DFT results

Crystal, Space group, Case, Theory, Result
Tl₄Ti₃O₈, "P3̄m1, no. 164", -, r2SCAN, formation energy per atom -2.28 eV atom⁻¹
Li₂Ni₄O₅, "P3̄m1, no. 164", -, r²SCAN+U+rVV10, cell volume per atom 8.7 Å³/atom
KLiTlMgSbSe4, R3m, (11-20) surface, r²SCAN+rVV10, specific surface energy 0.49 J/m²
Ca₂(C₂)(CN₂), "C2/m, no. 12", -, PBEsol, formation energy per atom -0.49 eV atom⁻¹